InAlB₂N₄ (Pm), (010)-plane biaxial strain: +2% by DFT-PBE => volume 10.8 Å³/atom